Compound, Method, Remark, ε_∞, Static dielectric constant (electronic + ionic)
glassy hafnium titanium yttrium oxide (Hf0.59Ti0.29Y0.12O1.94), r2SCAN+rVV10, a learned potential made the glass, 4.73, 20.9
glassy zirconium tantalum niobium oxide (Zr0.5Ta0.28Nb0.22O2.25), r2SCAN+rVV10, a learned potential made the glass, 4.58, 21.8
glassy indium aluminum zinc oxide (In0.59Al0.32Zn0.09O1.455), r2SCAN+rVV10, a learned potential made the glass, 3.84, 14.2
glassy hafnium lanthanum aluminum titanium oxide (Hf0.54La0.24Al0.11Ti0.11O1.825), r2SCAN+rVV10, a learned potential made the glass, 4.22, 20.6
"glassy As-Se-Ge (34 at.% Se and 20 at.% Ge, balance As)", r2SCAN+rVV10, a learned potential made the glass, 10.2, 14.1
amorphous Zr37La36Hf27 oxynitride with 10% N, r2SCAN+rVV10, a learned potential made the glass, 4.62, 23.2
amorphous Ga28Si20Ge8Se44, r2SCAN+rVV10, a learned potential made the glass, 9.26, 13.9
amorphous Si24Se76, r2SCAN+rVV10, a learned potential made the glass, 5.05, 6.36